DFT results

GGA-PBEsol run on amorphous SiO2 with 4.1 OH per nm², band of the antisymmetric Hf-Cl stretch of Cl bonded to Hf (mixed with the torsion of OH bonded to Si; one mode per cell) at the reacting site after the step O-H* + HfCl4 → O-HfCl3* + HCl, 1.5 nm² cell (remark: such values missed their lab check in r2SCAN+rVV10; one small patch, and a learned potential made the glass; the product may have lower forms; less sure, as it couples to atoms that were held) finished: vibrational frequency in the harmonic approximation = 325 cm⁻¹
r2SCAN meta-GGA run on diamond cubic elemental silicon, H-Bi pair (H_i–Bi_Si), charge 0, C3v symmetry, local vibrational mode: the 2nd highest of 2, a bend or wag of H across its bond to Si, 2-fold degenerate finished: vibrational frequency in the harmonic approximation = 799 cm⁻¹, harmonic wavenumber for a supercell of 64 lattice sites with single-k-point sampling = 810 cm⁻¹, harmonic vibrational frequency of the deuterated defect (H → D) = 572 cm⁻¹
rev-vdW-DF2 run on bare (0001)-oriented β-Si3N4 surface, band of the antisymmetric C-H stretch of CH3 bonded to N (the higher in wavenumber of 2 such; 4 modes per cell) at the reacting site after the step Hf(NEtMe)4 → Hf(NEtMe)3* + NEtMe*, cell area 1.5 nm² (remark: such values missed their lab check in r2SCAN+rVV10; the product may have lower forms) finished: harmonic freq. (intensity-weighted avg.) = 2988 cm⁻¹